Al2 Ho1 Ni1 [#63]
functional: r²SCAN
mean net atomic charge of Ho from Bader analysis: 1.46 e
mean net atomic charge of Ni from Bader analysis: -3.13 e
mean net atomic charge of Al from Bader analysis: 0.83 e

La2Rh5InSi2 [P4/mbm]
functional: r²SCAN
plasma energy ħω_p: 3.53 eV
RMS Fermi velocity: 5.78 ×10⁵ m/s
product of resistivity and mean free path: 23.7 ×10⁻¹⁶ Ω m²
lowest Drude plasma frequency: 2.12 eV
ħω_p (max): 5.33 eV
ρ0λ along the best axis: 10.9 ×10⁻¹⁶ Ω m²